DFT results

| Formula | Symmetry | Case | Method | Density of states within about 0.2 eV of the Fermi level [states/eV per atom] | Mean Fermi velocity [10⁵ m/s] |
|---|---|---|---|---|---|
| hexagonal LuAu2 | #191 | uniaxial [0001] strain of +2.4% | HSE06 | 0.491 | 7.178 |